- orthorhombic ZrTi2O(001) [#65]: r²SCAN electron work function 3.67 eV
- MoIr3 [P63/mmc], (10-13) surface: r²SCAN electron work function 4.89 eV
- tetragonal WCr2(001) [#139]: r²SCAN electron work function 3.85 eV
- Ta3Ni4 [I4/mmm], (110) surface, no spin: r²SCAN electron work function 4.75 eV
- rhombohedral Sc2N(10-17) [#166]: PBEsol electron work function 3.08 eV
- tetragonal ErPt2Si2(103) [#139]: r²SCAN electron work function 4.25 eV
- RuIn2 [Fddd], (311) surface: r²SCAN electron work function 4.31 eV
- Nb2ReOs [Fm-3m], (110) surface: r²SCAN electron work function 4.48 eV
- monoclinic Sc2Hf2N3(31-1) [#12]: r²SCAN electron work function 2.78 eV
- U2Ge3Si3 [Pmmm], (112) surface: r²SCAN electron work function 3.89 eV
- NbRhGe [Pnma], (112) surface: r²SCAN electron work function 4.62 eV
- tetragonal SrInBi2(111) [#123]: r2SCAN+rVV10 electron work function 3.96 eV
- Zr2V2C3 [C2/m], (31-1) surface: r²SCAN electron work function 3.84 eV
- CsCl-type YPd(221): r²SCAN electron work function 3.12 eV
- tetragonal LuNiBC(111) [#129], NSP calculation: r²SCAN electron work function 4.07 eV
- orthorhombic HoGeSi(061) [#63]: LDA electron work function 4.46 eV
- cubic ordered Nb3In0.5Al0.5(201) [#200]: r²SCAN electron work function 4.23 eV
- orthorhombic PrBeN(101) [#63]: r2SCAN+rVV10 electron work function 2.66 eV
- orthorhombic copper diselenide(010): r²SCAN electron work function 5.19 eV
- TiMn2Al5 [I4/mmm], (112) surface: r²SCAN electron work function 4.18 eV
- tetragonal LiSc3Pt4(110) [#123]: r2SCAN+rVV10 electron work function 3.92 eV
- ZrSi2-type hafnium digermanide(001): r²SCAN electron work function 4.26 eV
- Sc2CuGa8 [P4/mmm], (112) surface: r²SCAN electron work function 4.24 eV
- tetragonal ordered W0.625Mo0.375(103) [#123]: r²SCAN electron work function 4.41 eV
- Ho2PtGa8 [P4/mmm], (112) surface: r²SCAN electron work function 4.06 eV
- tetragonal Ti5Te4(110) [#87]: r2SCAN+rVV10 electron work function 3.96 eV
- tetragonal TaVW(103) [#129]: r²SCAN electron work function 4.86 eV
- Co4Pt [P21/m], (010) surface: r2SCAN+rVV10 electron work function 5.04 eV
- orthorhombic TaV3C(101) [#62]: r²SCAN electron work function 3.80 eV
- triclinic Zr6ZnO(121) [#2]: r²SCAN electron work function 3.85 eV
- tetragonal TiRh4Be3(113) [#123]: r²SCAN electron work function 4.49 eV
- tetragonal La9In4(121) [#87]: r²SCAN electron work function 2.65 eV